coherent rutile TiO2/GeO2 multilayer with periodic (001) stacking, 7 and 1 cation planes in turn, stress-free, space group C2/m, the ideal rutile cell's axes a ≤ b by PBEsol on r²SCAN+rVV10 geometries (remark: not checked against measurements) -> mean Born dynamical charge of oxygen in the a direction -2.97 e, mean O BEC along b -2.97 e, average dynamical effective charge of oxygen in the c direction -3.56 e
8-formula-unit anatase TiO2 cell containing 2 Lu_Ti and 1 oxygen vacancy (V_O), lowest arrangement found, stress-free, space group P1, the ideal anatase cell's axes a ≤ b by PBEsol on r²SCAN+rVV10 geometries (remark: not checked against measurements; the anatase cell is probably only metastable; the anatase cell is partly reconstructed) -> mean Born dynamical charge of oxygen in the a direction -2.58 e, mean O BEC along b -2.47 e, average dynamical effective charge of oxygen in the c direction -2.59 e
La-doped rutile TiO2 with 2 La replacing Ti and 1 O vacancy per 8 formula units, lowest arrangement found, (001) film at +2% biaxial strain, space group P1, the ideal rutile cell's axes a ≤ b by PBEsol on r²SCAN+rVV10 geometries (remark: not checked against measurements; the rutile cell is partly reconstructed) -> mean Born dynamical charge of oxygen in the a direction -2.44 e, mean O BEC along b -2.52 e, average dynamical effective charge of oxygen in the c direction -2.89 e
a (110) superlattice of perovskite SrTiO3 and CaZrO3, 1 and 1 cation planes in turn, stress-free, space group Ccc2, pseudocubic axes a ≤ b by PBEsol on r²SCAN+rVV10 geometries (remark: not checked against measurements) -> mean Born dynamical charge of oxygen in the a direction -2.83 e, mean O BEC along b -2.83 e, average dynamical effective charge of oxygen in the c direction -2.62 e
perovskite compound SrTiO3, (110) film clamped to the lattice of SrVO3, space group Imm2, pseudocubic axes a ≤ b by PBEsol on r²SCAN+rVV10 geometries (remark: not checked against measurements) -> mean Born dynamical charge of oxygen in the a direction -3.25 e, mean O BEC along b -3.25 e, average dynamical effective charge of oxygen in the c direction -3.30 e
perovskite compound CaTiO3, (001) film clamped to the lattice of LaNiO3, space group P21/m, pseudocubic axes a ≤ b by PBEsol on r²SCAN+rVV10 geometries (remark: not checked against measurements) -> mean Born dynamical charge of oxygen in the a direction -3.14 e, mean O BEC along b -3.14 e, average dynamical effective charge of oxygen in the c direction -3.14 e
anatase TiO2 with 3 Sc for Ti and 1 interstitial Sc in 12 formula units, lowest arrangement found, stress-free, space group P1, the ideal anatase cell's axes a ≤ b by PBEsol on r²SCAN+rVV10 geometries (remark: not checked against measurements) -> mean Born dynamical charge of oxygen in the a direction -2.92 e, mean O BEC along b -2.77 e, average dynamical effective charge of oxygen in the c direction -2.62 e
perovskite compound CaTiO3, (111) film clamped to the lattice of SrRuO3, space group Pc, pseudocubic axes a ≤ b ≤ c by PBEsol on r²SCAN+rVV10 geometries (remark: not checked against measurements) -> mean Born dynamical charge of oxygen in the a direction -3.02 e, mean O BEC along b -3.02 e, average dynamical effective charge of oxygen in the c direction -2.92 e
coherent rutile TiO2/SiO2 multilayer with periodic (100) stacking, 2 and 1 cation planes in turn, stress-free, space group Pnnm, the ideal rutile cell's axes by PBEsol on r²SCAN+rVV10 geometries (remark: not checked against measurements) -> mean Born dynamical charge of oxygen in the a direction -2.50 e, mean O BEC along b -2.45 e, average dynamical effective charge of oxygen in the c direction -3.23 e
layered Ruddlesden-Popper perovskite Sr4Ti3O10, stress-free, space group Cmce, the ideal Ruddlesden-Popper cell's axes a ≤ b by PBEsol on r²SCAN+rVV10 geometries (remark: not checked against measurements; its symmetry isn't settled) -> mean Born dynamical charge of oxygen in the a direction -3.13 e, mean O BEC along b -3.13 e, average dynamical effective charge of oxygen in the c direction -2.92 e
perovskite SrTiO3 with 1 N for O and 1 F for O in 4 formula units, lowest arrangement found, stress-free, space group Pm, pseudocubic axes a ≤ b ≤ c by PBEsol on r²SCAN+rVV10 geometries (remark: not checked against measurements; functionals give different space groups) -> mean Born dynamical charge of oxygen in the a direction -3.38 e, mean O BEC along b -3.40 e, average dynamical effective charge of oxygen in the c direction -2.56 e, mean Born dynamical charge of nitrogen in the a direction -1.84 e, mean N BEC along b -1.93 e, average dynamical effective charge of nitrogen in the c direction -6.87 e
perovskite compound LaAlO3, (001) film at +1% biaxial strain, space group Imma, pseudocubic axes a ≤ b by PBEsol on r²SCAN+rVV10 geometries (remark: not checked against measurements) -> mean Born dynamical charge of oxygen in the a direction -2.47 e, mean O BEC along b -2.47 e, average dynamical effective charge of oxygen in the c direction -2.42 e
perovskite compound BaTiO3, (111) film at -2% biaxial strain, space group R3m, pseudocubic axes a ≤ b ≤ c by PBEsol on r²SCAN+rVV10 geometries (remark: not checked against measurements) -> mean Born dynamical charge of oxygen in the a direction -3.11 e, mean O BEC along b -3.11 e, average dynamical effective charge of oxygen in the c direction -3.12 e
perovskite compound LaLuO3, (001) film at -3% biaxial strain, space group P21/m, pseudocubic axes a ≤ b by PBEsol on r²SCAN+rVV10 geometries (remark: not checked against measurements) -> mean Born dynamical charge of oxygen in the a direction -2.73 e, mean O BEC along b -2.55 e, average dynamical effective charge of oxygen in the c direction -2.72 e
coherent rutile TiO2/HfO2 multilayer with periodic (001) stacking, 2 and 2 cation planes in turn, stress-free, space group I-4, the ideal rutile cell's axes a ≤ b by PBEsol on r²SCAN+rVV10 geometries (remark: not checked against measurements; functionals give different space groups) -> mean Born dynamical charge of oxygen in the a direction -2.91 e, mean O BEC along b -2.91 e, average dynamical effective charge of oxygen in the c direction -3.40 e
In-doped rutile TiO2 with 2 In replacing Ti and 1 O vacancy per 12 formula units, lowest arrangement found, stress-free, space group Pm, the ideal rutile cell's axes a ≤ b by PBEsol on r²SCAN+rVV10 geometries (remark: not checked against measurements; the rutile cell can't hold a distortion that may lower it) -> mean Born dynamical charge of oxygen in the a direction -2.74 e, mean O BEC along b -2.74 e, average dynamical effective charge of oxygen in the c direction -3.14 e
anatase-phase TiO2/SnO2 superlattice with (001) interfaces, 2 and 2 cation planes in turn, stress-free, space group Pmma, the ideal anatase cell's axes a ≤ b by PBEsol on r²SCAN+rVV10 geometries (remark: not checked against measurements) -> mean Born dynamical charge of oxygen in the a direction -2.65 e, mean O BEC along b -2.56 e, average dynamical effective charge of oxygen in the c direction -2.43 e
rutile TiO2 with 2 Er for Ti and 1 O vacancy in 8 formula units, lowest arrangement found, stress-free, space group Imm2, the ideal rutile cell's axes a ≤ b by PBEsol on r²SCAN+rVV10 geometries (remark: not checked against measurements) -> mean Born dynamical charge of oxygen in the a direction -2.62 e, mean O BEC along b -2.62 e, average dynamical effective charge of oxygen in the c direction -3.01 e